| compound | space group | system | method | remark | result |
|---|---|---|---|---|---|
| unsupported 8-cation-layer (011) slab cleaved from ferroelectric o-HfO2 (Pca21) | - | polar axis [001], (1×2) surface cell of 74 Å² with 3 × (F⁻ adsorbed on the P+ surface, F substituted for O on the P− surface) | r²SCAN+rVV10 | not checked against measurements | bulk energy of the parent phase with respect to monoclinic P21/c bulk 44.8 meV per cation |
| Σ29 (423)[11-2] symmetric tilt grain boundary in diamond-cubic Si | - | - | HSE06 | not checked against measurements | W_sep 2.53 J m-2 |
| rhombohedral ZnInGaO4 (IGZO) | No. 160 | P substitutional on Ga (P_Ga), ordered cell, q = +2, no phonon-electron scattering, n_def = 1e20 cm⁻³, isotropic average | HSE06 (partly with r²SCAN force constants) + T-matrix and Boltzmann transport | the same calculation in r2SCAN missed its lab check on dopants that give free carriers; the defect's scattering is probably a little low; the real, disordered material conducts heat much less well | kL (T = 300 K, boundary scattering length 20 nm) 5.04 W/m·K; kL (T = 300 K, boundary scattering length 100 nm) 8.81 W/m·K; kL (T = 300 K, boundary scattering length 1000 nm) 14.9 W/m·K |
| bare Ge(111)-(2×2) surface with adatoms | - | reaction SiHCl3(g) → SiHCl2* + Cl* (dissociative adsorption; SiHCl2 goes to the Ge adatom and Cl to the Ge rest atom) at an adatom and the nearest rest atom (bare Ge and bare Ge), in-plane supercell area 1.66 nm² | r²SCAN+rVV10 | - | R(Si-Ge) in the transition-state geometry, new bond 2.71 Å; R(Cl-Ge) in the transition-state geometry, new bond 2.77 Å; R(Si-Cl) in the transition-state geometry, bond broken 2.26 Å; lower bound on ν‡ (imaginary mode, absolute value) 158 cm-1 |
| single Au adatom on bare α-quartz SiO2(0001), closed by siloxane bridges | - | - | transition-state theory on rev-vdW-DF2 | the same calculation in r2SCAN+rVV10 missed its lab check on barriers; the prefactor is assumed, and may be tenfold off; only a scale, as the barrier is under 3 kT | hopping rate per path in the second easiest direction at 25 °C 1.8e+12 s⁻¹; hopping rate per path in the second easiest direction at 100 °C 2.9e+12 s⁻¹; hopping rate per path in the second easiest direction at 250 °C 5.4e+12 s⁻¹; hopping rate per path in the second easiest direction at 400 °C 8.1e+12 s⁻¹ |
| BHOC(CH3)(CHC(CH3)(O))/Ni(111) | - | - | r²SCAN+rVV10//rev-vdW-DF2 | the same calculation in rev-vdW-DF2 missed its lab check | formation energy (gas-phase reference states: BH3, H2O, CH4, H2) 2.52 eV |
| gaseous ZrCpCl2⁻ | - | triplet, anion of: dichloro(cyclopentadienyl)zirconium | ωB97X-D3(BJ) | a ground state's spin is unsure | θ_max(Cl–Zr–Cp) 129 ° |
| aqueous cleavage of the Si-H bond of Si(BH3⁻)(SiH3)(OH)-H (a cluster model of silicon with boron) by F⁻ | - | associative attack at 1 molar etchant, with 3 more water molecules included explicitly | ωB97M-V/SMD//B3LYP-D4 | this method missed its lab check; continuum solvation is poor at so high a charge | Gibbs free energy barrier at 25 °C (largest rise from the reactants or any preceding minimum) 105.3 kJ mol⁻¹; per-bond log10 TST rate (rate in s⁻¹) for 1 M etchant at T = 25 °C -5.7; decimal logarithm of the second-order Eyring rate coefficient per bond in dm³ mol⁻¹ s⁻¹ at 25 °C and infinite dilution -5.7 |
| SiH2(NEt2)2 adsorbed on bare bixbyite Y2O3(111) | - | molecular adsorbate, areal density 0.52 nm⁻² | rev-vdW-DF2//r²SCAN+rVV10 | not checked against measurements | Ead (negative values indicate attraction to the surface) -1.96 eV |
| amorphous In-Ga-Zn oxide (In:Ga:Zn = 2:1:3) | - | Zn atom (bonded to 4 O; 3.55 Å from the defect) at an O vacancy (charge +2; the missing O was bonded to 2 In and 1 Zn; nearest metals Zn at 2.1 Å, In at 2.2 Å, In at 2.3 Å, In at 3.3 Å and Zn at 3.5 Å) | r2SCAN | such values missed their lab check; a learned potential made the glass | nuclear quadrupole coupling constant C_Q of ⁶⁷Zn 23.5 MHz; asymmetry parameter of the nuclear quadrupole interaction 0.60 |
| tantalum segregated at the Ru(0001)∥Si-terminated 3C-SiC(111) coincidence interface | - | A = 0.76 nm² per solute, coincidence lattice of 4:3 surface meshes, azimuthal rotation 30°, SiC strained by 1.4% and 1.4% | r2SCAN | not checked against measurements; an idealized interface, with no sites tried inside the SiC; a lower, rearranged form on a fracture surface isn't counted | surface segregation energy E_seg^surf relative to substitution in bulk Ru, solute on the Ru fracture surface (negative if bound) -0.40 eV |
| MgO (magnesium monoxide) | - | Cu_i diffusion, path: the lowest for long-range travel, charge +1 | r2SCAN | not checked against measurements | diffusion barrier 0.20 eV; ΔVm (> 0 if the migration barrier rises under compression) 1.2 Å³; biaxial strain sensitivity of the activation energy for migration, (001) plane, tension positive, signed minimum over orientations -227 meV/%; highest slope of migration energy vs. tensile biaxial strain in the (001) plane among hop orientations 88 meV/%; lower limit over orientations of the slope of hopping barrier versus tensile strain, uniaxial loading along [110] -156 meV/%; largest (most positive) strain coefficient of the migration energy among orientations, under uniaxial tension along [110] 42 meV/% |
| EtCOOH adsorbed on bare Cu(111) | - | molecular adsorbate, areal density 1.14 nm⁻² | rev-vdW-DF2 | - | minimum O-Cu distance between adsorbate O and surface Cu 2.10 Å |
| amorphous 1:1:4 indium-gallium-zinc oxide | - | Zn atom (bonded to 4 O; to 5 O without the defect; 2.57 Å from the defect) at an O vacancy (charge 0; the missing O was bonded to 1 In, 1 Ga and 2 Zn; nearest metals Ga at 1.6 Å, Zn at 1.7 Å, In at 2.4 Å, Zn at 2.6 Å and Zn at 3.3 Å) | LAK on r²SCAN geometries | such values missed their lab check; a learned potential made the glass | nuclear quadrupole coupling constant C_Q of ⁶⁷Zn -18.3 MHz |
| L12 ScPd3 | - | - | PBEsol | not checked against measurements | ballistic conductance per unit area across the (001) plane 0.614 ×10¹⁵ S/m²; ballistic conductance per unit area across the (110) plane 0.672 ×10¹⁵ S/m²; ballistic conductance per unit area across the (111) plane 0.707 ×10¹⁵ S/m²; ⟨G/A⟩ in the ballistic limit, averaged over all plane normals 0.670 ×10¹⁵ S/m² |
| gaseous MgCl(SMe) | - | name: chloro(methanethiolato)magnesium | binary-encounter-Bethe (BEB) theory on Hartree-Fock orbitals with an ωB97M-V threshold | not checked against measurements | total electron impact ionisation cross-section at 10 eV 0.214 Å²; total electron impact ionisation cross-section at 12 eV 0.926 Å²; total electron impact ionisation cross-section at 15 eV 2.84 Å²; total electron impact ionisation cross-section at 20 eV 5.97 Å²; total electron impact ionisation cross-section at 30 eV 9.79 Å²; total electron impact ionisation cross-section at 50 eV 12.4 Å² |